A Zn atom (bonded to 4 O; 2.56 Å from the defect) at interstitial H (charge -1; as a hydroxyl; nearest metals Zn at 2.6 Å, Zn at 2.7 Å, Zn at 2.8 Å, In at 2.9 Å and In at 3.3 Å) in amorphous InGaZnO4 (cooled at 270 K/ps) was studied in LAK on r²SCAN geometries (remark: such values missed their lab check; a learned potential made the glass; metals trap two of the electrons, and in HSE06 such forms are almost never as stable as charge +1; includes a lasting rearrangement of the glass), where its quadrupole coupling C_Q of ⁶⁷Zn equals 34.0 MHz.
Within HSE06 hybrid DFT, O-vacancy defect near the interface of an amorphous SiO$_{2}$ film on amorphous InGaZnO$_{4}$ (model #2) (within a-InGaZnO$_{4}$, 4.2 Å beyond interface 1, first shell of 3 Ga) (remark: one site in one model; one charge is only metastable; the glass itself may hold the carrier; includes a wider rearrangement of the stack; not converged with the cell's size; a lower structure may be missing; this method missed its lab check) is found to have a transition level above valence band of amorphous SiO2 (+2/0) of 4.21 eV and a transition level below conduction band of amorphous SiO2 (+2/0) of 3.27 eV.
Within r²SCAN+rVV10, a neutral C atom on Ge's site in clean Ge(111)-(2×2) with adatoms (lateral cell area of 1.66 nm²) is found to have a mean length of the C atom's bonds to the host (in an adatom's place) of 2.11 Å, a mean length of the C atom's bonds to the host (in the top atomic layer (a site that bears an adatom)) of 2.11 Å, a mean length of the C atom's bonds to the host (in the top atomic layer (a threefold site)) of 1.93 Å, a mean length of the C atom's bonds to the host (in the second atomic layer) of 2.15 Å, a mean length of the C atom's bonds to the host (in the third atomic layer) of 2.06 Å and a mean length of the C atom's bonds to the host (in the sixth atomic layer) of 2.09 Å.
Within HSE06 on r²SCAN+rVV10 geometries, a free-standing (10-10) film of 2 cation layers cut from hexagonal (P-3m1) La2O3 (orientation given in the axes of a 3.9 × 3.9 × 6.1 Å cell, both faces clean) (remark: not checked against measurements; it may have no barrier to the lower form; only metastable) is found to have a surface energy (mean of both faces) of 1.2 J/m², an energy relative to the bulk hexagonal (P-3m1) phase of 920.5 meV per cation and a magnitude of the difference between its faces' vacuum levels of 0.00 eV.
The band of the antisymmetric Ge-H stretch of GeH3 bonded to Ge (mixed with the antisymmetric Ge-H stretch of GeH3 bonded to Si; 2 modes per cell) at the reacting site after the step Ge2H6(g) → GeH3* + GeH3* (at neighbouring atoms of two dimers in one row (bare Si and bare Ge)) on H/Si(001)-(2×1) (fully covered apart from the reacting sites) (A$_{cell}$ = 2.4 nm²) was studied in DFT (PBEsol) (remark: not checked against measurements; the product may have lower forms; rough, from few k-points), where its infrared intensity (per cell, summed over both in-plane directions) equals 480 km/mol.
A vacant Si lattice site in 3C-CSi (defect charge +2, carrier-phonon scattering not included) was studied in r²SCAN + T-matrix and Boltzmann transport (remark: this method missed its lab check on dopants that give free carriers; the defect's scattering is probably a little low; may not be converged in the phonon mesh; the change in the bonds probably reaches beyond the atoms calculated; rough, as its electronic state depends on the k-points; a lower structure may have been missed; this charge state may not be the stable one), where its threshold defect concentration (lowering the lattice thermal conductivity at 300 K by 10%) equals 3.2e+18 cm⁻³ and its threshold defect concentration (lowering the lattice thermal conductivity at 300 K by 50%) equals 4.6e+19 cm⁻³.
Within a collision-limit estimate on CCSD(T)//PBE0-D3(BJ) with Lindemann falloff, the gas-phase reaction Zn(C2H5)Br → ZnBr + C2H5 (remark: not checked against measurements) is found to have a log10 of an upper bound on the rate constant in s⁻¹ (300 °C, in 100 Pa of N2) of -9.2.
a free-standing (-111) film of 5 cation layers cut from monoclinic (P21/c) Hf0.5Zr0.5O2 (Hf and Zr in alternate planes, 1×2 cell, bare) was studied in r²SCAN+rVV10 (remark: not checked against measurements), where its surface stress along the cell's 6.73 Å edge (positive if tensile) equals 3.76 N/m, its surface stress perpendicular to the cell's 6.73 Å edge (positive if tensile) equals 2.26 N/m and its magnitude of the shear surface stress along the cell's 6.73 Å edge equals 0.12 N/m.
Within PBEsol on r²SCAN geometries, vacancy-assisted Na migration in AlNi in #221 (Ni-site substitutional–vacancy pair, vacancy also on the Ni site) (remark: the same calculation in r2SCAN missed its lab check; an upper bound) is found to have an activation energy of diffusion at a fixed vacancy concentration of 2.63 eV.
Within r2SCAN meta-GGA, an O atom (bonded to 1 In and 2 Ga; 2.96 Å from the defect) at an O vacancy holding one H (charge -1; as H on metal; the missing O was bonded to 1 In and 2 Ga; nearest metals Ga at 1.7 Å, In at 1.8 Å, Ga at 2.3 Å, Ga at 3.2 Å and Ga at 3.3 Å) in amorphous InGaZnO_x (In/Ga/Zn molar ratio 1/4/1) (remark: not checked against measurements; a learned potential made the glass; metals trap two of the electrons, and in HSE06 such forms are almost never as stable as charge +1; without the cell's charged background, about 0.2 eV higher per unit of positive charge; with the core hole its sign may differ) is found to have an initial-state O 1s binding-energy shift (relative to its element's mean in the defect-free film) of -0.22 eV and an initial-state O 1s binding-energy shift (relative to the same atom without the defect) of 0.05 eV.
dissociative electron ionisation of an isolated FeI$_{2}$(CO)$_{2}$ molecule giving neutral FeI(CO)$_{2}$, I⁺ and 2 outgoing electrons was studied in PBE0-D3(BJ)//ωB97X-D3(BJ) (remark: not checked against measurements; includes a large, rough spin-orbit shift; a ground state's spin is unsure), where its thermochemical threshold energy at 0 K equals 12.43 eV.
Within optB88-vdW//rev-vdW-DF2, HCO/Ru(0001) with 1.9 EtCp nm⁻² preadsorbed (lateral cell area: 1.59 nm²) (remark: the same calculation in rev-vdW-DF2 missed its lab check on clean surfaces; an adsorbed state may be short-lived; the clean surface's cell may differ in width) is found to have a change in adsorption energy from the clean surface (positive if weaker) of 0.04 eV.
Within r²SCAN+rVV10, octafluorocyclobutane adsorbed on bare Mo(110) (molecular adsorbate, areal density 0.89 nm⁻²) (remark: this method missed its lab check) is found to have an adsorption energy (negative if bound) of -0.41 eV.
the elementary step SiHCl* + * → SiCl* + H* on Rh(111) was studied in harmonic transition-state theory on RPBE//rev-vdW-DF2 (remark: the saddle is mainly another motion than the bond's breaking), where its log10 of the forward rate constant in s⁻¹ (200 °C) equals 12.4, its log10 of the forward rate constant in s⁻¹ (300 °C) equals 12.4, its log10 of the forward rate constant in s⁻¹ (400 °C) equals 12.5 and its log10 of the backward rate constant in s⁻¹ (300 °C, per site at unit coverages) equals 5.0.
Interstitial Ta in CoSi2 in Fm-3m was studied in LAK + defect scattering theory (remark: not checked against measurements), where its residual resistivity in the dilute limit equals 7.81 μΩ cm per at.%.
interstitial hydrogen near the interface of a HfO$_{2}$/SiO$_{2}$ stack on Si$_{0.75}$Ge$_{0.25}$(001) strained to the Si lattice (0.7 Å into the amorphous SiO2 from interface 4, the lower (001) face of Si0.75Ge0.25 against SiO2, bonded to 1 O at charge +1, bonded to 1 Si at charge -1) was studied in TASK (remark: one site in one model; a metastable level in HSE06; the defect moves or rebonds away from this site; its depth differs with its charge; the same calculation in HSE06 missed its lab check), where its transition level above valence band of Si0.75Ge0.25 (+1/0) equals 0.61 eV.
Hf-alloyed SrTiO$_{3}$ perovskite with 1 Hf on the Ti sublattice per 4 formula units ((110) film, +2% biaxial strain, space group P1, pseudocubic axes with a ≤ b, single domain, T = 0 K, constant strain) was studied in DFT (PBEsol) (remark: the same calculation in r2SCAN+rVV10 missed its lab check; a very soft mode makes the permittivity uncertain normal to the film; for one orientation of the dopants; the cell is polar, so this may be a frozen ferroelectric's response; omits the quantum motion that keeps real SrTiO3 non-polar), where its lowest principal static permittivity equals 47.8, its middle principal static permittivity equals 69.8 and its highest principal static permittivity equals 95.4.
Within r²SCAN+rVV10, the band of the Si-N stretch of NH bonded to Hf and Si (mixed with the motion of the slab's own bonds; one mode per cell) at the reacting site after the step N-H* + Hf(NMe2)4 → N-Hf(NMe2)3* + HNMe2 on β-Si3N4(0001) with 6.0 NH2 and 6.0 NH per nm² (1.5 nm² cell) (remark: the product may have lower forms) is found to have a mean length of the stretching bonds of 1.701 Å, a Cartesian force constant between the bond's two atoms (along the bond) of 21.3 eV/Å² and a share of the named motion in the band of 46 %.
Within B2GP-PLYP-D3(BJ)//ωB97X-D3(BJ), the gas-phase DEA reaction CuCl(PH$_{3}$) + e⁻ → Cu(PH$_{3}$) + Cl⁻ (remark: not checked against measurements) is found to have a thermochemical threshold energy at 0 K of 1.52 eV.
Within B3LYP-D4/C-PCM, the second intermediate in the aqueous cleavage of the Si-C bond of SiF3-CH3 (a cluster model of a low-k organosilicate) by F⁻ with NH4⁺ (3 further explicit waters, etchant at 1 mol/L, its parts already together, associative path; at this point: adduct) is found to have a Si-C distance (bond to the leaving group) of 1.899 Å, a Si-O distance (new bond) of 2.054 Å and an angle between the new bond and the bond to the leaving group of 89 degrees.
Within r2SCAN meta-GGA, a Ba dopant on a Hf site ($\mathrm{Ba_{Hf}}$) in monoclinic HfO$_{2}$ in #14 (net spin moment: 1 μB for charge +1, 0 μB for charge 0) (remark: the host also self-traps holes; from an extrapolated curve; such barriers missed their lab check, and real ones can be far lower) is found to have a classical capture barrier from the configuration-coordinate curves (hole capture at charge 0) of 0.13 eV and a Marcus capture barrier (hole capture at charge 0) of 0.17 eV.
An O atom (bonded to 3 In and 1 Zn at 2.10 to 2.36 Å) in indium zinc oxide (amorphous, 2 In per 1 Zn) (non-defective cell, melt-quench realization 2) was studied in r2SCAN meta-GGA (remark: such values missed their lab check; a learned potential made the glass), where its quadrupole coupling C_Q of ¹⁷O equals 2.31 MHz and its field-gradient asymmetry η equals 0.80.
Within HSE06 hybrid DFT, the vacancy–H complex ($\mathrm{Vac_{N}}$–$\mathrm{H_{i}}$) in h-BN in #194 (at the measured lattice, charge +1, spin 1/2, about Cs symmetry, nucleus: N with 3 B at 1.42 to 1.45 Å, 3.04 Å from the atom with the most spin, mean of 2 alike) (remark: this charge is never the stable one) is found to have a net p spin on the atom (in its PAW sphere) of 0.010 electrons.
Within r²SCAN on r²SCAN+rVV10 geometries, the reaction Si-CH3 + CH3OH → Si-OCH3 + CH4 of one molecule with one Si-CH3 bond in hydrogenated amorphous silicon carbonitride (SiCN:H) with 39% H (modelled as Si36N22C28H54) (at one 1.87 Å bond picked as typical, with the attacked Si bonded to 1 N and 3 C, and the leaving C to 3 H and 1 Si at angles of 111°, 111° and 112° to the bond) (remark: barely checked against measurements; the glass is a bond-switching model; probably about 0.2 eV too low, to judge by coupled cluster on molecules) is found to have a transition-state energy (relative to the free gas and the empty glass) of 2.14 eV and an activation barrier (from the molecule's lowest state beside the bond) of 2.40 eV.
An O atom (bonded to 2 In and 2 Zn; to 3 In and 1 Zn without the defect; 1.59 Å from the defect) at an O vacancy holding one H (charge +1; as H on metal; the missing O was bonded to 3 In and 1 Zn; nearest metals Zn at 1.6 Å, In at 2.1 Å, In at 2.6 Å, Zn at 3.0 Å and In at 3.0 Å) in amorphous InGaZnO_x (In/Ga/Zn molar ratio 5/1/3) was studied in r2SCAN meta-GGA (remark: such values missed their lab check; a learned potential made the glass), where its quadrupole coupling C_Q of ¹⁷O equals 4.14 MHz and its field-gradient asymmetry η equals 0.84.
Within rev-vdW-DF2//r²SCAN+rVV10, the reaction Mo(C6H6)(C6H6·H)* + H2 → MoH(C6H6)* + C6H6·H2 on amorphous SiO2 with 4.1 OH per nm², carrying the product of O-H* + Mo(C6H6)2 → O-Mo(C6H6)(C6H6·H)* (slab cell with a surface area of 1.45 nm²) (remark: not checked against measurements; a lower path may exist; one patch of a glass that a learned potential made; the precursor's own reaction is doubtful; the saddle covers only part of the step; the slab has a lower form) is found to have an activation barrier (from the adsorbed state) of 0.97 eV and a transition-state energy (relative to the separated reactants) of 0.89 eV.
Within HSE06 hybrid DFT, interstitial F in a stack of monoclinic HfO2(001) between Ti3AlC(001) electrodes (2.0 Å from the electrode's outer plane at interface 1, 7.5×10¹³ per cm²) (remark: one site in one model; includes a false magnetism of the electrode) is found to have a number of Bader electrons that the electrode gains from the defect of -0.50 and a Bader charge of the F atom of -0.93 e.
Within B2GP-PLYP-D3(BJ)//ωB97X-D3(BJ), the gas-phase dissociative ionization e⁻ + WH2Cl2 → WHCl2⁺ + H + 2 e⁻ (remark: not checked against measurements) is found to have a thermochemical threshold energy at 0 K of 10.91 eV.
SiClOH* → SiOH* + Cl* on the Mo/Si-terminated (110) surface of tetragonal MoSi$_{2}$ was studied in optB88-vdW//rev-vdW-DF2 (remark: not checked against measurements), where its reaction energy (each species adsorbed separately) equals -0.21 eV.
one additional N atom incorporated in an amorphous TiSi matrix (not ZPE-corrected, mean across cells) was studied in PBEsol on rescaled r²SCAN geometries (remark: not checked against measurements; a site's energy may be too low, if the glass itself settled; a learned potential made the glass), where its solution energy at the most stable site (per atom, from N2 gas) equals -2.39 eV.
a free-standing (100) film of 6 cation layers cut from polar orthorhombic (Pca21) Hf0.5Zr0.5O2 (polar axis c, Hf and Zr in alternate planes, 1×2 cell, bare, doped with 1 Ge for Hf per 51 Å² cell, dopants in the second cation layer at the face with the lower vacuum level before doping) was studied in one-shot HSE06 on r²SCAN+rVV10 orbitals and geometries (remark: not checked against measurements), where its solution energy (taking up rutile GeO2 and giving off monoclinic HfO2) equals -0.096 eV per Ge.
Ca-alloyed BaTiO$_{3}$ perovskite with 2 Ca on the Ba sublattice per 8 formula units (one quasirandom cell at its zero-stress lattice parameters, P4mm space group, pseudocubic axes ordered a ≤ b ≤ c) was studied in DFT (PBEsol) (remark: the same calculation in r2SCAN+rVV10 missed its lab check; the perovskite cell's tilts and polarity may come from its cation order; the cell is polar, so this may be a frozen ferroelectric's response), where its soft-mode frequency along a equals 72 cm-1, its soft-mode frequency along b equals 72 cm-1, its soft-mode frequency along c equals 164 cm-1, its soft-mode share of the ionic permittivity along a equals 0.98, its soft-mode share of the ionic permittivity along b equals 0.98 and its soft-mode share of the ionic permittivity along c equals 0.42.